When the point defect Al$_{Ge}$ in ordered Ge$_{0.25}$Si$_{0.75}$O$_{2}$ [Cmmm, no. 65] (1 in 4) is calculated with r²SCAN, the substitution energy is -2.38 eV.
We ran DFT-LDA on the point defect I$_{Te}$ in BiSbSe$_{2}$Te [R3m, no. 160] (1 in 7) (remark: doubtful: it includes the strain energy of another functional's geometry) and found that its substitution energy is -0.26 eV.
When the point defect Pd$_{Co}$ (site 1 of 2) in Co$_{2}$Li [P6$_{3}$/mmc, no. 194] (1 in 24) is calculated with MACE-MPA-0 (machine-learned potential), the substitution energy is -0.24 eV.
We ran r²SCAN on the point defect Sb$_{Sn}$ (next to 4 Sn) in ordered Sn$_{0.5}$Ge$_{0.3}$Si$_{0.2}$ [Cm, no. 8] (1 in 15) and found that its substitution energy is 0.29 eV.
When the point defect C$_{Ge}$ (site 4 of 4) in ordered Si$_{0.5}$Ge$_{0.5}$ [P1, no. 1] (1 in 16) is calculated with DFT-LDA (remark: doubtful: it includes the strain energy of another functional's geometry), the substitution energy is 1.45 eV.
We ran GGA-PBEsol on the point defect Zn$_{Co}$ in fluorite-type cobalt disilicide (1 in 8) and found that its substitution energy is 2.40 eV.
When the point defect Si$_{Al}$ in B2 AlIr [Pm$\bar{3}$m, no. 221] (1 in 16) is calculated with r²SCAN, the substitution energy is 1.75 eV.
When B substituting for Ge in rutile GeO2 [P42/mnm] (1 in 8) is calculated with GGA-PBEsol (remark: doubtful: it includes the strain energy of another functional's geometry), the substitution energy is 1.74 eV.
We ran GGA-PBEsol on Cd substituting for In (site 2 of 3) in Th3In5 [Cmcm] (1 in 20) and found that its substitution energy is 0.38 eV.
When the point defect Cl$_{Se}$ (4-fold site) in wilkmanite (trinickel tetraselenide) [C2/m, no. 12] (1 in 16) is calculated with r²SCAN, the substitution energy is -0.24 eV.
We ran DFT-LDA on the point defect Hg$_{Al}$ (site 2 of 5) in Al$_{5}$GaN$_{5}$P [P3m1, no. 156] (1 in 15) and found that its substitution energy is 4.19 eV.
We ran MACE-MPA-0 (machine-learned potential) on the point defect Cs$_{K}$ in hieratite (potassium hexafluorosilicate) (1 in 8) and found that its substitution energy is 0.12 eV.
When Sn substituting for Sb (site 1 of 2) in GaAl4As3Sb2 [Cm] (1 in 6) is calculated with MACE-MPA-0 (machine-learned potential), the substitution energy is 0.83 eV.
We ran PBE+D3(BJ) on the point defect P$_{S}$ (next to 3 Nb) in MoNbSSe$_{3}$ [P3m1, no. 156] (1 in 6) and found that its substitution energy is 1.96 eV.
When the point defect O$_{N}$ (site 2 of 4) in GeN$_{4}$Si$_{2}$ [P2$_{1}$/m, no. 11] (1 in 16) is calculated with MACE-MPA-0+D3(BJ) (machine-learned potential), the substitution energy is -1.67 eV.
When the point defect Ga$_{Si}$ in C$_{2}$HfSi [R3m, no. 160] (1 in 7) is calculated with GGA-PBE (remark: doubtful: it includes the strain energy of another functional's geometry), the substitution energy is 1.51 eV.
When the point defect N$_{Si}$ (next to 3 Ge and 1 Si) in ordered Si$_{0.625}$Ge$_{0.375}$ [P$\bar{4}$3m, no. 215] (1 in 20) is calculated with GGA-PBE (remark: doubtful), the substitution energy is 1.80 eV.
We ran GGA-PBE on In substituting for Mg (next to 1 S and 3 Se) in Mg2Cd4S5Se [P3m1] (1 in 6) and found that its substitution energy is 2.36 eV.
When the point defect Hg$_{Ga}$ (next to 2 As and 2 Sb) in ordered Ga$_{0.5}$Al$_{0.5}$As$_{0.5}$Sb$_{0.5}$ [Cm, no. 8] (1 in 8) is calculated with DFT-LDA (remark: doubtful: it includes the strain energy of another functional's geometry), the substitution energy is 0.93 eV.
We ran GGA-PBEsol on Au substituting for Zn (next to 1 S and 3 Te) in Mg2Zn4S3Te3 [Cm] (1 in 12) and found that its substitution energy is 1.49 eV.
When the point defect Ta$_{Ti}$ in cubic strontium titanate [Pm$\bar{3}$m, no. 221] (1 in 8) is calculated with RPBE (remark: doubtful: it includes the strain energy of another functional's geometry), the substitution energy is 0.42 eV.
We ran GGA-PBE on N substituting for O (site 3 of 6) in Al3GaO6 [Cm] (1 in 24) (remark: doubtful: it includes the strain energy of another functional's geometry) and found that its substitution energy is 5.53 eV.
We ran PET-OMAD-S (machine-learned potential) on As substituting for Ge in B20 CoGe [P213] (1 in 16) and found that its substitution energy is 0.42 eV.
We ran optB86b-vdW on P substituting for As in SrInAl2As [P3m1] (1 in 6) (remark: doubtful: it includes the strain energy of another functional's geometry) and found that its substitution energy is -0.04 eV.
When I substituting for Te (site 1 of 2) in Zn2SeTe [P2] (1 in 6) is calculated with GGA-PBEsol, the substitution energy is 0.41 eV.
When As substituting for Ge (site 6 of 6) in Sn2Ge3 [Cm] (1 in 18) is calculated with DFT-LDA (remark: doubtful: it includes the strain energy of another functional's geometry), the substitution energy is 0.35 eV.
We ran revPBE on Mo substituting for W in W [Im-3m] (1 in 32) (remark: doubtful: it includes the strain energy of another functional's geometry) and found that its substitution energy is 0.01 eV.
When the point defect Al$_{Sn}$ (next to 4 Ge) in GeSiSn [P3m1, no. 156] (1 in 8) is calculated with r²SCAN (remark: doubtful), the substitution energy is -0.22 eV.
We ran PET-OMAD-S (machine-learned potential) on the point defect Sb$_{Si}$ (next to 1 Co and 3 Ni) in CoNi$_{3}$Si$_{8}$ [Pmmm, no. 47] (1 in 16) and found that its substitution energy is 1.98 eV.
We ran PBE+D3(BJ) on Cl substituting for Te (site 3 of 4) in WMoTe4 [P21/m] (1 in 16) and found that its substitution energy is -0.18 eV.
When the point defect Sn$_{In}$ in ordered In$_{0.5}$GaAl$_{0.5}$O$_{3}$ [R3, no. 146] (1 in 4) is calculated with PBE+D3(BJ) (remark: doubtful: it includes the strain energy of another functional's geometry), the substitution energy is 1.64 eV.
When the point defect Sb$_{Si}$ in sinoite (disilicon dinitride oxide) (1 in 12) is calculated with MACE-MPA-0+D3(BJ) (machine-learned potential), the substitution energy is 5.74 eV.